{"formula": "HgPtO₂", "sg": "P6₃/mmc", "xc": "r2SCAN+rVV10", "formation enthalpy [eV/atom]": -0.4}